First-principles data

[optB86b-vdW] WCrN2 (R3) (remark: doubtful: it includes the strain energy of another functional's geometry): formation energy = -0.54 eV/atom
[GGA-PBEsol] SrPtGe3 (I4mm), (100) surface, 6.7 Å film: work function = 3.99 eV
[GGA-PBE] Ta2AsP (P-6m2): elastic constant C33 = 387.3 GPa, elastic constant C44 = 186.9 GPa
[GGA-PBEsol] corundum-type Ti2O3(0001) surface (R-3c), 4.6 Å thick film: surface energy = 1.30 J/m2
[r²SCAN] LaH2F(11-20) surface (P6/mmm), 4.1 Å thick film: ionization energy = 5.07 eV
[r²SCAN] SnWS2TeSe (P3m1), neutral Te-on-Sn antisite defect, periodic cell with 24 atoms: density of states within about 0.4 eV of the Fermi level = 0.161 states/eV per atom
[GGA-PBEsol] Pb8SeS3Te4 (R-3m): volume = 29.7 Å³/atom
[GGA-PBE] KBa2AsBr2 (Amm2), Sr substituting for Ba, 1 in 8: lattice constant a = 12.55 Å, lattice constant b = 4.624 Å, lattice constant c = 8.009 Å, mean distance from the doped site to its 7 nearest neighbours = 3.380 Å, change in volume per atom = -1.297 %
[AM05] Al6VGaO12 (R3) (remark: doubtful: it includes the strain energy of another functional's geometry): energy of mixing from Al3GaO6 and Al3VO6 in the R-3 structure = 23.51 meV/atom
[PBE+D3(BJ)] Si3GeN4O2 (P1): calculated band gap = 4.30 eV
[GGA-PBE] Sn3SeTe2(10-10) surface (P-3m1), 11.3 Å thick film: electron affinity = 3.97 eV
[GGA-PBE] InGa4AlN6 (P3m1): calculated widest gap near the Fermi level = 0.921 eV, calculated gap between filled and empty levels = 0.921 eV
[GGA-PBE] Ti5Te4 (I4/m), neutral N interstitial, periodic cell with 27 atoms: density of states within about 0.4 eV of the Fermi level = 0.822 states/eV per atom
[LDA] As2Se3 (C2/m), 2D form, layer number N = 1: electron affinity = 4.40 eV
[optB88-vdW] HfSn2S4Se2 (Cm), 2D form, 2 monolayers (remark: doubtful): ionization energy = 6.68 eV
[HSEsol] InGa5As6 (P1): calculated widest gap near the Fermi level = 0.924 eV, calculated gap between filled and empty levels = 0.924 eV